We ran DD-r2SCAN on the F–vacancy complex (F_i–v_Ge) in zinc-blende SiGe (ordered-alloy cell, N↑ − N↓ equivalent to 2 μB with defect charge -1 and 1 μB with defect charge -2) (remark: the spin is unsure; the carrier changes its orbital on the way; such barriers missed their lab check, and real ones can be far lower) and found that its classical activation energy for electron capture at charge -1, from the CC diagram is 0.01 eV, its Marcus barrier for conduction-band electron capture by the -1 charge state is 0.01 eV and its Marcus barrier for hole capture in charge state -2 is 1.16 eV.